Simulation summary

TaSn2S4Se2 [P-3m1], substitutional Al on the Sn site, on 1 of 8 sublattice sites / r2SCAN+D3(BJ) / lattice constant a 3.589 Å / lattice constant c 18.09 Å / mean distance from the doped site to its 6 nearest neighbours 2.502 Å / change in volume per atom -1.810 %
famatinite Cu3SbS4, substitutional Al on the Sb site, on 1 of 4 sublattice sites / r²SCAN / lattice constant a 5.331 Å / lattice constant c 10.68 Å / mean distance from the doped site to its 4 nearest neighbours 2.273 Å / change in volume per atom -2.082 %
Ta3Mo8 [C2/m], substitutional Nb on the Ta site (site 2 of 2), on 1 of 9 sublattice sites / r²SCAN / lattice constant a 13.16 Å / lattice constant b 4.504 Å / lattice constant c 6.953 Å / mean distance from the doped site to its 8 nearest neighbours 2.779 Å / change in volume per atom 0.017 %
Be2SnGeP4 [I-4] / r²SCAN / lattice constant a 5.296 Å / lattice constant c 10.64 Å / density 3.707 g/cm³ / mean distance to the nearest neighbour 2.240 Å / shortest distance between two atoms 2.176 Å
Sr6PtBi2 [P-62m] / r²SCAN / lattice constant a 8.887 Å / lattice constant c 4.810 Å
lithium niobite (LiNbO2), substitutional Re on the Li site, on 1 of 8 sublattice sites / r²SCAN / lattice constant a 2.923 Å / mean distance from the doped site to its 6 nearest neighbours 2.190 Å / change in volume per atom 1.523 %
Ti2Ni-type Hf2Rh, substitutional Zr on the Hf site (6-fold site), on 1 of 16 sublattice sites / r²SCAN / lattice constant a 12.32 Å / mean distance from the doped site to its 6 nearest neighbours 2.794 Å / change in volume per atom 0.284 %
TiSn2S2Se4 [P-3m1], I substituting for Se (next to 3 Ti), 1 in 16 / r2SCAN+D3(BJ) / lattice constant a 3.701 Å / lattice constant c 18.39 Å / mean distance from the doped site to its 3 nearest neighbours 2.872 Å / change in volume per atom 1.612 %